Formula, Symmetry, Functional, Remark, Heat of formation [eV atom⁻¹]
Sr3FeN3, "P6_3/m, No. 176", PBE, not the ground state; doubtful: it includes the strain energy of another functional's geometry, -0.89